Simulation summary

Calculations on the initial uptake of tricarbonyl(trimethylenemethane)ruthenium after the inhibitor bis(dimethylamino)dimethylsilane (100 Pa; a full layer wherever it stays) on bare C54-TiSi2(001) versus methylated amorphous SiO2 (a model of SiOCH), with 2.8 Si-CH3 and 1.4 OH per nm² (precursor at 10 Pa) with transition-state theory on optB88-vdW//r2SCAN+rVV10 (no better than guessing on published processes) (remark: r2SCAN+rVV10 missed its lab check on sticking probabilities; first steps on ideal surfaces, not a film's selectivity; one patch of a glass that a learned potential made; the limits are for a further step that takes 1 s or no time; the slab has a lower form; the slab may have a lower form; this approach missed its lab check on selectivity; uptake on SiOCH may be too high; uptake on TiSi2(001) may be too high) yield a lower limit of log10 of the uptake rate on TiSi2(001) over that on SiOCH (150 °C) of -18.1, a lower limit of log10 of the uptake rate on TiSi2(001) over that on SiOCH (250 °C) of 14.8, a lower limit of log10 of the uptake rate on TiSi2(001) over that on SiOCH (350 °C) of 13.1, a upper limit of log10 of the uptake rate on TiSi2(001) over that on SiOCH (150 °C) of -15.8, a upper limit of log10 of the uptake rate on TiSi2(001) over that on SiOCH (250 °C) of 16.7 and a upper limit of log10 of the uptake rate on TiSi2(001) over that on SiOCH (350 °C) of 14.7.